Compound & Symmetry & System & observed & Method & Remark & Result \\
\hline
LiAg2Al & P4/mmm & +1.5% biaxial strain in the (001) plane, other dimensions held & - & PBE & - & electronic DOS in a window of about ±0.2 eV centered on the Fermi energy 0.259 states/eV per atom; avg. Fermi velocity v$_{F}$ 11.91 10⁵ m/s; elastic strain energy 3.064 meV atom⁻¹; direction-averaged in-plane stress σ$_{ip}$ (positive for tension) 2.216 GPa \\
Ag2CaNI & P4/mmm & - & - & PBE & - & crystallographic density D$_{x}$ 6.340 g cm⁻³; average nearest-neighbor distance 2.507 angstrom; cell parameter a 4.533 angstrom; lattice constant c 5.056 angstrom; average distance from the Ag site to its 2 nearest neighbors 2.267 angstrom \\
Pb$_{2}$SnTe$_{4}$ & Ama2 & - & - & AM05 & - & cell volume per atom 35 Å³/atom \\
CoFe3 & P4/mmm & +1.5% biaxial strain in the (001) plane, other dimensions held & unstrained CoFe3 (phase not stated): saturation moment per atom = 2.5 μB (approximate peak value of Fe-Co alloys near this composition) & PBE & - & magnetic moment per atom 2.3 μ_B/atom \\
PbRuO$_{3}$ & Pm$\bar{3}$m & - & - & PW91 & - & electronic DOS in a window of about ±0.2 eV centered on the Fermi energy 0.578 states/eV per atom; spin polarization near the Fermi level -4.80 %; maximum spin magnetic moment on a single atom 0.845 μ_B \\
TaNbAsP & Imm2 & +6.75% [001]/[010] shear strain & - & rev-vdW-DF2 & doubtful & electronic DOS in a window of about ±0.2 eV centered on the Fermi energy 0.113 states/eV per atom \\
clinopyroxene magnesium metagermanate & - & +4.5% strain along [001], no Poisson relaxation & - & rigid-ion Morse (force field) & - & elastic strain energy 11.39 meV atom⁻¹; tension-positive uniaxial stress 6.490 GPa \\
Ga$_{3}$Al$_{2}$As$_{2}$Sb$_{3}$ & Cm & - & - & WC & - & calculated band gap E$_{g}$ 0.3 eV \\
Ba2HfZrO6 & Fm-3m & - & - & SevenNet-0 (machine-learned potential) & - & cell volume per atom 15 Å³/atom \\
AuCuSn2 & P-3m1 & - & - & revPBE+D3(BJ) & - & cell volume per atom 20 Å³/atom \\
cubic AlBiO$_{3}$ & - & - & - & vdW-DF & - & m$_{e}$* 0.21 m_e \\
CaB$_{2}$SnO$_{6}$ & R$\bar{3}$ & at a pressure of 3 GPa & - & PBEsol & - & harmonic average of the effective mass of holes over crystal directions 2.380 m_e \\